[AM05] La2O2Se (space group I4/mmm), -1% isotropic strain within the (001) plane: calculated smallest direct gap = 2.471 eV